DFT results

Calculations on Ti<sub>2</sub>TaSe<sub>6</sub> (space group C2/m) with rev-vdW-DF2 yield a density of electronic states g(E) within roughly 0.2 eV on either side of the Fermi level of 0.452 states/eV per atom. With GGA-PBEsol, we obtain for a CuIr(11-20) slab (space group R-3m) (6.7 Å thick film) a density of electronic states g(E) within roughly 0.2 eV on either side of the Fermi level of 1.371 states/eV per atom. Calculations on a CdMg<sub>5</sub>(010) slab (space group C2/m) (14.3 Å thick film) with GGA-PBE yield a density of electronic states g(E) within roughly 0.2 eV on either side of the Fermi level of 0.435 states/eV per atom. With r²SCAN, we obtain for an IrLaP(110) slab (space group I4<sub>1</sub>md) (8.7 Å thick film) a density of electronic states g(E) within roughly 0.2 eV on either side of the Fermi level of 0.501 states/eV per atom. Calculations on a (111) film of Ru (about 11 Å thick, with Cu for the outermost Ru) with GGA-PBEsol yield a density of electronic states g(E) within roughly 0.2 eV on either side of the Fermi level of 0.912 states/eV per atom. With PBE+D3(BJ), we obtain for Sn<sub>4</sub>C<sub>3</sub>Ge (space group R3m) a density of electronic states g(E) within roughly 0.2 eV on either side of the Fermi level of 0.175 states/eV per atom. Calculations on the (010) surface of rammelsbergite (NiAs2) (space group Pnnm) (14.4 Å film) with GGA-PBE yield a density of electronic states g(E) within roughly 0.2 eV on either side of the Fermi level of 0.423 states/eV per atom. With r²SCAN, we obtain for a FeB-type HfSi(100) slab (13.7 Å thick film) a density of electronic states g(E) within roughly 0.2 eV on either side of the Fermi level of 0.436 states/eV per atom. Calculations on ScVC2 (space group R-3m) with GGA-PBE yield a density of electronic states g(E) within roughly 0.2 eV on either side of the Fermi level of 0.220 states/eV per atom and a mean Fermi velocity ⟨v<sub>F</sub>⟩ of 4.033 10⁵ m/s. Calculations on the (100) surface of Rh3Co2Al5 (space group C2/m) (12.0 Å film) with r²SCAN yield a density of electronic states g(E) within roughly 0.2 eV on either side of the Fermi level of 0.434 states/eV per atom. With LDA, we obtain for a D022 Al<sub>3</sub>Ti(100) slab (9.5 Å thick film) a density of electronic states g(E) within roughly 0.2 eV on either side of the Fermi level of 0.713 states/eV per atom. Calculations on a fcc Sn(111) slab (8.4 Å thick film) with WC yield a density of electronic states g(E) within roughly 0.2 eV on either side of the Fermi level of 0.589 states/eV per atom. With GGA-PBEsol, we obtain for an ordered Zr<sub>0.5</sub>Ti<sub>0.5</sub>Ge<sub>0.5</sub>Si<sub>1.5</sub>(100) slab (space group C2) (8.7 Å thick film) a density of electronic states g(E) within roughly 0.2 eV on either side of the Fermi level of 0.489 states/eV per atom. With GGA-PBE, we obtain for NbP (space group P-6m2) a density of electronic states g(E) within roughly 0.2 eV on either side of the Fermi level of 0.252 states/eV per atom and a mean Fermi velocity ⟨v<sub>F</sub>⟩ of 3.165 10⁵ m/s. Calculations on a PbAu<sub>2</sub>P<sub>2</sub>(110) slab (space group Cmcm) (12.7 Å thick film) with LDA (remark: doubtful) yield a density of electronic states g(E) within roughly 0.2 eV on either side of the Fermi level of 0.312 states/eV per atom. Calculations on a (110) film of LaAu2 (about 8 Å thick, with Pd for the outermost Au) with r²SCAN yield a density of electronic states g(E) within roughly 0.2 eV on either side of the Fermi level of 0.575 states/eV per atom. With RPBE, we obtain for a MoTiC(11-20) slab (space group P3m1) (7.5 Å thick film) a density of electronic states g(E) within roughly 0.2 eV on either side of the Fermi level of 0.775 states/eV per atom. With GGA-PBEsol, we obtain for the (11-20) surface of TaVC (space group P3m1) (7.5 Å film) a density of electronic states g(E) within roughly 0.2 eV on either side of the Fermi level of 0.786 states/eV per atom. With GGA-PBE, we obtain for an ordered TiGe<sub>0.5</sub>Si<sub>1.5</sub>(001) slab (space group P2/c) (4.3 Å thick film) a density of electronic states g(E) within roughly 0.2 eV on either side of the Fermi level of 0.742 states/eV per atom. Calculations on a TiTa<sub>2</sub>C<sub>3</sub>(10-10) slab (space group P-3m1) (8.1 Å thick film) with GGA-PBE yield a density of electronic states g(E) within roughly 0.2 eV on either side of the Fermi level of 0.384 states/eV per atom. With LDA, we obtain for a NiSb<sub>2</sub>(010) slab (space group Pnnm) (15.7 Å thick film) a density of electronic states g(E) within roughly 0.2 eV on either side of the Fermi level of 0.491 states/eV per atom. Calculations on a NaCl-type LaSe(110) slab (6.4 Å thick film) with GGA-PBEsol yield a density of electronic states g(E) within roughly 0.2 eV on either side of the Fermi level of 0.550 states/eV per atom. With LDA, we obtain for the (001) surface of Cr (space group Im-3m) (9.9 Å film) (remark: doubtful) a density of electronic states g(E) within roughly 0.2 eV on either side of the Fermi level of 1.216 states/eV per atom. With PBE+D3(BJ), we obtain for a (010) slab of BiPb (~13 Å thick, indexed on the ordered crystal's axes, outermost Pb replaced by Sn) a density of electronic states g(E) within roughly 0.2 eV on either side of the Fermi level of 0.521 states/eV per atom. With GGA-PBEsol, we obtain for a nanosheet of FeSe (space group P4/nmm) (3L) (remark: doubtful) a density of electronic states g(E) within roughly 0.2 eV on either side of the Fermi level of 0.742 states/eV per atom. With GGA-PBEsol, we obtain for the (110) surface of YHg (space group Pm-3m) (7.8 Å film) a density of electronic states g(E) within roughly 0.2 eV on either side of the Fermi level of 1.075 states/eV per atom. With LDA, we obtain for the (110) surface of fluorite-type Al2Cu (space group Fm-3m) (4.0 Å film) (remark: doubtful: the k-mesh, or the interpolation on it, may be too coarse) a density of electronic states g(E) within roughly 0.2 eV on either side of the Fermi level of 0.420 states/eV per atom. With GGA-PBEsol, we obtain for a WSiC<sub>2</sub>(11-20) slab (space group R3m) (4.7 Å thick film) a density of electronic states g(E) within roughly 0.2 eV on either side of the Fermi level of 0.443 states/eV per atom. With LDA, we obtain for the (10-10) surface of L11 NiCu (space group R-3m) (5.7 Å film) a density of electronic states g(E) within roughly 0.2 eV on either side of the Fermi level of 1.296 states/eV per atom. With WC, we obtain for the (010) surface of CrVP2 (space group Imm2) (9.4 Å film) (remark: doubtful) a density of electronic states g(E) within roughly 0.2 eV on either side of the Fermi level of 0.820 states/eV per atom. With GGA-PBEsol, we obtain for an InMg<sub>5</sub>(10-10) slab (space group P-62m) (9.6 Å thick film) (remark: doubtful) a density of electronic states g(E) within roughly 0.2 eV on either side of the Fermi level of 0.517 states/eV per atom. Calculations on a (10-11) slab of AlB<sub>2</sub> (≈12 Å thick, Al → Zr substitution at the outermost Al sites) with GGA-PBEsol yield a density of electronic states g(E) within roughly 0.2 eV on either side of the Fermi level of 0.207 states/eV per atom.